- spinel MgSc2S4: DFT-PBEsol (remark: without LO-TO splitting) highest optical phonon frequency at Γ 364 cm⁻¹
- Mg2CoSn in P63/mmc, #194: WC (remark: doubtful: it includes the strain energy of another functional's geometry) formation enthalpy -0.10 eV per atom
- Sr4CaO5 in I4/m: DFT-PBEsol formation enthalpy -2.86 eV per atom
- In4ZrTe4 in P-1, +1% uniaxial strain along [001]: PET-OMAD-S+D3(BJ) (machine-learned potential) atomic volume 27.8 Å³ per atom
- VMoB2 in Cm, #8: GAM (remark: doubtful: it includes the strain energy of another functional's geometry) formation enthalpy -0.92 eV per atom
- Ta2B in I4/mcm, #140, [100] axis strained uniaxially by +3%: vdW-DF-cx DOS near E_F (about ±0.2 eV) 0.480 states/eV per atom
- Ir7In in Fm-3m, #225: DFT-PBEsol atomic volume 14.6 Å³ per atom
- Rn in Fm-3m: HSE12+SOC theoretical direct gap E_g,dir 5.203 eV, optical transition energy (median) 9.421 eV